Calculated properties

| compound | space group | functional | mean distance between the beryllium site and the 4 closest atoms [Å] |
|---|---|---|---|
| Cd5Be3S7Te | Cm | HSE06 | 2.199 |